First-principles data

YCu<sub>4</sub>O<sub>8</sub>Cl [I4/mmm], element: Li / r2SCAN meta-GGA / average lithium insertion voltage: 4.88 V / interstitial lithium storage capacity: 52 mAh/g
V2O5 [C2/m], element: Li / r²SCAN+rVV10 / average lithium insertion voltage: 3.82 V / interstitial lithium storage capacity: 72 mAh/g
CaCrF<sub>7</sub> [Imma], element: Li / r²SCAN+U / average lithium insertion voltage: 6.08 V / interstitial lithium storage capacity: 116 mAh/g
Cr<sub>3</sub>O<sub>8</sub> [P2<sub>1</sub>/c], element: Li / r²SCAN+U / average lithium insertion voltage: 4.89 V / interstitial lithium storage capacity: 92 mAh/g
MnCr<sub>5</sub>O<sub>16</sub> [P-1], element: Li / r²SCAN+U / average lithium insertion voltage: 4.71 V / interstitial lithium storage capacity: 46 mAh/g
NiScF<sub>6</sub> [R-3], element: Li / r²SCAN+U / average lithium insertion voltage: 5.91 V / interstitial lithium storage capacity: 119 mAh/g
AgMoF<sub>6</sub> [P-1], element: Li / r²SCAN+U / average lithium insertion voltage: 3.95 V / interstitial lithium storage capacity: 83 mAh/g
MnGeF8 [Imm2], element: Li / r²SCAN+U / average lithium insertion voltage: 5.85 V / interstitial lithium storage capacity: 94 mAh/g
ZnCrF<sub>7</sub> [Imma], element: Li / r²SCAN+U / average lithium insertion voltage: 6.03 V / interstitial lithium storage capacity: 104 mAh/g
NiGaF6 [R-3], element: Li / r²SCAN+U / average lithium insertion voltage: 6.06 V / interstitial lithium storage capacity: 107 mAh/g
MnFeF<sub>8</sub> [C2/m], element: Li / r²SCAN+U / average lithium insertion voltage: 6.68 V / interstitial lithium storage capacity: 99 mAh/g
CoVO<sub>4</sub> [Cmcm], element: Li / r²SCAN+U / average lithium insertion voltage: 4.08 V / interstitial lithium storage capacity: 148 mAh/g
cobalt(IV) fluoride [R-3], element: Li / r²SCAN+U / average lithium insertion voltage: 7.04 V / interstitial lithium storage capacity: 65 mAh/g
strontium metaniobate [Pmm2], element: Li / r2SCAN meta-GGA / average lithium insertion voltage: 1.57 V
Al<sub>3</sub>CrV<sub>2</sub>O<sub>12</sub> [C2/m], element: Li / r2SCAN meta-GGA / average lithium insertion voltage: 3.13 V / interstitial lithium storage capacity: 62 mAh/g
Ca<sub>4</sub>Ga<sub>3</sub> [P4/mmm], element: Li / r2SCAN meta-GGA / average lithium insertion voltage: 0.46 V
manganese(IV) fluoride [I4<sub>1</sub>md], element: Li / r²SCAN+U / average lithium insertion voltage: 5.54 V / interstitial lithium storage capacity: 100 mAh/g
LiV<sub>2</sub>O<sub>4</sub> spinel, element: Li / r²SCAN+U / average lithium insertion voltage: 2.40 V
Co2AsO6 [C2/m], element: Li / r2SCAN meta-GGA / average lithium insertion voltage: 4.48 V / interstitial lithium storage capacity: 91 mAh/g
YCr<sub>2</sub>O<sub>6</sub> [P-31m], element: Li / r²SCAN+U / average lithium insertion voltage: 3.24 V / interstitial lithium storage capacity: 91 mAh/g
CoSnF8 [P-1], element: Li / r²SCAN+U / average lithium insertion voltage: 6.95 V / interstitial lithium storage capacity: 80 mAh/g
AlCrVO<sub>7</sub> [P1], element: Li / r2SCAN meta-GGA / average lithium insertion voltage: 3.60 V / interstitial lithium storage capacity: 108 mAh/g
cobalt(II) chromate [Cmcm], element: Li / r²SCAN+U / average lithium insertion voltage: 2.99 V / interstitial lithium storage capacity: 147 mAh/g
copper(II) dichromate [P1], element: Li / r²SCAN+U / average lithium insertion voltage: 3.83 V / interstitial lithium storage capacity: 94 mAh/g